In experiments on La2CoO4 (Cmce), the ordered moment is 2.9 μB (for Co). Within vdW-DF2, orthorhombic La2CoO4 is found to have a density of states N(E) averaged over approximately E_F ± 0.4 eV of 0.351 states/eV per atom, a degree of spin polarisation around E_F of -59.25 % and a largest on-site spin moment of 1.590 Bohr magnetons.
Within HSE06, a neutral O vacancy (next to 2 Cr) in WCr2BiO8 (space group Cmmm) (24-atom cell) is found to have a density of states N(E) averaged over approximately E_F ± 0.4 eV of 0.000 states/eV per atom, a total spin magnetic moment of the cell of 12 Bohr magnetons and a largest on-site spin moment of 2.528 Bohr magnetons.
Within AM05, a neutral Sr monovacancy (V_Sr) (next to 5 Pd and 3 Si) in Sr3Pd3Si (space group P-1) (28 atoms per supercell) is found to have a density of states N(E) averaged over approximately E_F ± 0.4 eV of 0.455 states/eV per atom.
Within HSE06, Ta4CoSi (space group P4/mcc) is found to have a density of states N(E) averaged over approximately E_F ± 0.4 eV of 0.524 states/eV per atom.
Within r2SCAN, Ca2Pt3Sb (space group R-3m) is found to have a density of states N(E) averaged over approximately E_F ± 0.4 eV of 0.415 states/eV per atom.
A neutral Ni monovacancy (V_Ni) in TaNi4P2 (space group P42/mnm) (28 atoms per supercell) was studied in HSE06, where its density of states N(E) averaged over approximately E_F ± 0.4 eV equals 0.422 states/eV per atom.
Within HSE06, a neutral Ga monovacancy (V_Ga) in Sc2Rh4ZnGa (space group P4/mmm) (32 atoms per supercell) is found to have a density of states N(E) averaged over approximately E_F ± 0.4 eV of 0.320 states/eV per atom.
Al substituting for Pt in PtIn2 (space group Fm-3m) (1 in 8) was studied in HSE06, where its density of states N(E) averaged over approximately E_F ± 0.4 eV equals 0.329 states/eV per atom.
A neutral B monovacancy (V_B) in Hf2Co6B (space group P4/mmm) (36 atoms per supercell) was studied in HISS, where its density of states N(E) averaged over approximately E_F ± 0.4 eV equals 0.292 states/eV per atom, its degree of spin polarisation around E_F equals 14.85 %, its total spin magnetic moment of the cell equals 27.95 Bohr magnetons and its largest on-site spin moment equals 1.788 Bohr magnetons.
Within HISS, Y2Ni3TiGe4 (space group C222) is found to have a density of states N(E) averaged over approximately E_F ± 0.4 eV of 0.280 states/eV per atom.
A neutral H interstitial defect (H_i) in Sc4IrNi2 (space group R-3m) (28 atoms per supercell) was studied in HSE06, where its density of states N(E) averaged over approximately E_F ± 0.4 eV equals 0.392 states/eV per atom.
Co2HfSiGe (space group Cmcm) was studied in N12, where its density of states N(E) averaged over approximately E_F ± 0.4 eV equals 0.617 states/eV per atom and its Co2HfSi2–Co2HfGe2 mixing energy (I4/mmm endmembers as reference) equals 0.862 meV atom⁻¹.
A neutral La monovacancy (V_La) in BaLaPd2As2 (space group P-3m1) (24 atoms per supercell) was studied in PBEsol, where its density of states N(E) averaged over approximately E_F ± 0.4 eV equals 0.708 states/eV per atom.
BaMgIn3 (space group I4mm) was studied in PBEsol, where its density of states N(E) averaged over approximately E_F ± 0.4 eV equals 0.355 states/eV per atom.
Within HISS, RhAl5 (space group I4/mcm) is found to have a density of states N(E) averaged over approximately E_F ± 0.4 eV of 0.207 states/eV per atom.
Hf-site Ta (Ta_Hf) in Hf2ZrNi (space group P4/mmm) (1 in every 16 substituted) was studied in TM, where its density of states N(E) averaged over approximately E_F ± 0.4 eV equals 0.979 states/eV per atom.
Within HSE06, a neutral Zr monovacancy (V_Zr) (site 1 of 4) in Hf3Zr4CN6 (space group P1) (28 atoms per supercell) is found to have a density of states N(E) averaged over approximately E_F ± 0.4 eV of 0.212 states/eV per atom.
A neutral Ru vacancy in Hf2RuSi2 (space group C2/m) (30-atom cell) was studied in LDA, where its density of states N(E) averaged over approximately E_F ± 0.4 eV equals 0.516 states/eV per atom.
Within r²SCAN+rVV10, ZrRuSi (space group P21/m) is found to have a density of states N(E) averaged over approximately E_F ± 0.4 eV of 0.481 states/eV per atom.
Within AM05, Ga substituting for Al in LaNiAl (space group P21/c) (1 in 8) is found to have a density of states N(E) averaged over approximately E_F ± 0.4 eV of 0.610 states/eV per atom.
N substituting for S (next to 2 Nb and 1 Ta) in a sheet of HfTaNb2S8 (1 in 24) was studied in r2SCAN, where its density of states N(E) averaged over approximately E_F ± 0.4 eV equals 0.300 states/eV per atom.
Ba3Fe2AlO9 (space group P-3m1) was studied in r²SCAN+rVV10, where its density of states N(E) averaged over approximately E_F ± 0.4 eV equals 0.246 states/eV per atom, its degree of spin polarisation around E_F equals 30.69 % and its largest on-site spin moment equals 3.054 Bohr magnetons.
The neutral vanadium self-interstitial in VNbO4 (space group Pmma) (24 atoms per supercell) was studied in PBEsol, where its density of states N(E) averaged over approximately E_F ± 0.4 eV equals 0.515 states/eV per atom, its degree of spin polarisation around E_F equals 48.62 %, its total spin magnetic moment of the cell equals 8.995 Bohr magnetons and its largest on-site spin moment equals 2.263 Bohr magnetons.
Within HSE06, a Li substitutional (Li_Sb) in rhombohedral Sb (space group R-3m) (1 in every 32 substituted) is found to have a density of states N(E) averaged over approximately E_F ± 0.4 eV of 0.204 states/eV per atom.
A neutral C interstitial defect (C_i) in W5Mo7 (space group P2/m) (24 atoms per supercell) was studied in r²SCAN+D3(BJ)-ATM, where its density of states N(E) averaged over approximately E_F ± 0.4 eV equals 0.567 states/eV per atom.
Hf2Nb2S7Te (space group Cm) was studied in r²SCAN+D3(BJ), where its density of states N(E) averaged over approximately E_F ± 0.4 eV equals 0.449 states/eV per atom.
Cr-site Mo (Mo_Cr) in CrPt5 (space group Amm2) (1 in every 6 substituted) was studied in PBEsol, where its density of states N(E) averaged over approximately E_F ± 0.4 eV equals 1.267 states/eV per atom, its degree of spin polarisation around E_F equals 7.03 %, its total spin magnetic moment of the cell equals 2.653 Bohr magnetons and its largest on-site spin moment equals 2.579 Bohr magnetons.
Within r²SCAN+SOC, Ga substituting for Si (site 2 of 4) in Ba2Mg3Si4 (space group P-1) (1 in 16) is found to have a density of states N(E) averaged over approximately E_F ± 0.4 eV of 0.228 states/eV per atom.
Within v2-sregTM, a neutral S monovacancy (V_S) (site 2 of 3) in TaPt2S3Se3 (space group P3m1) (36 atoms per supercell) is found to have a density of states N(E) averaged over approximately E_F ± 0.4 eV of 0.337 states/eV per atom.
Within r²SCAN+rVV10, Pt2CuAl2 (space group P4/mbm) is found to have a density of states N(E) averaged over approximately E_F ± 0.4 eV of 0.225 states/eV per atom.
Within r2SCAN, Sc8FeRu3Pd4 (space group I4/mmm) (remark: doubtful) is found to have a density of states N(E) averaged over approximately E_F ± 0.4 eV of 0.310 states/eV per atom.
Within PBEsol, Sn2GeSi9 (space group P3m1) is found to have a density of states N(E) averaged over approximately E_F ± 0.4 eV of 0.121 states/eV per atom.